{"formula": "Nb3CrN4", "sg": "Imm2", "xc": "PBEsol", "lattice parameter along the a axis [Å]": 2.889, "b lattice parameter [Å]": 11.15, "lattice parameter c [Å]": 4.974, "density ρ [g/cm3]": 8.015, "average nearest-neighbor distance ⟨d_NN⟩ [Å]": 2.139, "shortest center-to-vertex distance in the Nb coordination polyhedron [Å]": 2.141}
{"formula": "SnCuPF", "sg": "P4/mmm", "xc": "PBE", "lattice parameter along the a axis [Å]": 3.975, "lattice parameter c [Å]": 4.525, "density ρ [g/cm3]": 5.395, "average nearest-neighbor distance ⟨d_NN⟩ [Å]": 2.262}
{"formula": "SnGeSi2O8", "sg": "P2/m", "case": "-0.75% (001) biaxial strain", "xc": "PBEsol", "lattice parameter along the a axis [Å]": 4.363, "b lattice parameter [Å]": 2.853, "lattice parameter c [Å]": 8.919, "density ρ [g/cm3]": 5.618, "average nearest-neighbor distance ⟨d_NN⟩ [Å]": 1.826, "shortest center-to-vertex distance in the Ge coordination polyhedron [Å]": 1.884}
{"formula": "Ba2NbSnO6", "sg": "P4/mmm", "case": "at 5 gigapascals", "xc": "PBEsol", "lattice parameter along the a axis [Å]": 4.080, "lattice parameter c [Å]": 8.194, "density ρ [g/cm3]": 7.089, "average nearest-neighbor distance ⟨d_NN⟩ [Å]": 2.194, "mean bond length between the Nb site and its 6 nearest neighbours [Å]": 2.023}
{"formula": "NiTi2S2Se2", "sg": "Cm", "case": "-3% uniaxial strain along [100]", "xc": "PBEsol", "lattice parameter along the a axis [Å]": 12.44, "b lattice parameter [Å]": 3.442, "lattice parameter c [Å]": 5.928, "density ρ [g/cm3]": 5.511, "average nearest-neighbor distance ⟨d_NN⟩ [Å]": 2.378, "shortest center-to-vertex distance in the S coordination polyhedron [Å]": 2.290}
{"formula": "Dy9Mn7Au14", "sg": "I4mm", "xc": "PBE", "lattice parameter along the a axis [Å]": 9.732, "lattice parameter c [Å]": 13.45}
{"formula": "HfSSe", "sg": "P3m1", "case": "+2% (0001) biaxial strain", "xc": "PBE+D3(BJ)", "lattice parameter along the a axis [Å]": 3.729, "lattice parameter c [Å]": 5.875, "density ρ [g/cm3]": 6.795, "average nearest-neighbor distance ⟨d_NN⟩ [Å]": 2.594, "shortest center-to-vertex distance in the Hf coordination polyhedron [Å]": 2.549, "first-shell Hf bond distance (max.) [Å]": 2.684}
{"formula": "ScInN2", "sg": "Cmmm", "xc": "PBEsol", "lattice parameter along the a axis [Å]": 6.467, "b lattice parameter [Å]": 12.89, "lattice parameter c [Å]": 4.569, "density ρ [g/cm3]": 6.548, "average nearest-neighbor distance ⟨d_NN⟩ [Å]": 2.254}
{"formula": "Cs2Ge2Br3I3", "sg": "Cm", "xc": "PBEsol", "lattice parameter along the a axis [Å]": 8.139, "b lattice parameter [Å]": 8.085, "lattice parameter c [Å]": 11.40, "density ρ [g/cm3]": 4.566, "average nearest-neighbor distance ⟨d_NN⟩ [Å]": 2.928, "β (conventional cell) [degrees]": 90.57}
{"formula": "MgZnSi2N4", "sg": "Pc", "case": "+2.4% uniaxial strain along [010]", "xc": "PBEsol", "lattice parameter along the a axis [Å]": 5.006, "b lattice parameter [Å]": 5.390, "lattice parameter c [Å]": 8.041, "density ρ [g/cm3]": 3.943, "average nearest-neighbor distance ⟨d_NN⟩ [Å]": 1.828, "shortest center-to-vertex distance in the N coordination polyhedron [Å]": 1.744}
{"formula": "InCu3O2", "sg": "Pmma", "case": "at 8 gigapascals", "xc": "r²SCAN", "lattice parameter along the a axis [Å]": 7.643, "b lattice parameter [Å]": 5.655, "lattice parameter c [Å]": 3.619, "density ρ [g/cm3]": 7.166, "average nearest-neighbor distance ⟨d_NN⟩ [Å]": 1.930, "shortest center-to-vertex distance in the In coordination polyhedron [Å]": 2.288}
{"formula": "ZnNb2Se6", "sg": "P42/mnm", "case": "at 2 GPa", "xc": "PBE", "lattice parameter along the a axis [Å]": 6.150, "lattice parameter c [Å]": 11.06, "density ρ [g/cm3]": 5.757, "average nearest-neighbor distance ⟨d_NN⟩ [Å]": 2.542, "shortest center-to-vertex distance in the Zn coordination polyhedron [Å]": 2.522, "first-shell Zn bond distance (max.) [Å]": 2.609}